Calculated properties

When interstitial H (charge -1; with two electrons trapped on metals) in low-density a-InGaZnO4 (ρ = 5.53 g/cm³) is calculated with r2SCAN (remark: not checked against measurements; a learned potential made the glass; with the core hole its sign may differ; some sites may ionize in a larger cell; some sites aren't minima in HSE06; most sites include a lasting rearrangement of the glass; most sites are probably less stable than at charge +1), the scatter (1σ) of the initial-state O 1s binding-energy shift (among 32 sites, each averaged over the O other than a hydroxyl's within 4 Å of the defect, relative to the same atoms without it) is 0.13 eV. We ran r2SCAN on interstitial H (charge -1) in amorphous indium gallium zinc oxide with an atomic ratio of In:Ga:Zn = 2:1:1 (remark: not checked against measurements; a learned potential made the glass; with the core hole its sign may differ; some sites aren't minima in HSE06; some sites include a lasting rearrangement of the glass; most sites probably have a lower form) and found that its scatter (1σ) of the initial-state O 1s binding-energy shift (among 32 sites, each averaged over the O within 4 Å of the defect, relative to the same atoms without it) is 0.08 eV. When interstitial H (charge +1) in amorphous Ga-Zn mixed oxide with a molar Ga-to-Zn ratio of 2:1 is calculated with r2SCAN (remark: not checked against measurements; a learned potential made the glass; with the core hole its sign may differ; some sites include a lasting rearrangement of the glass), the scatter (1σ) of the initial-state O 1s binding-energy shift (among 32 sites, each averaged over the O other than a hydroxyl's within 4 Å of the defect, relative to the same atoms without it) is 0.09 eV.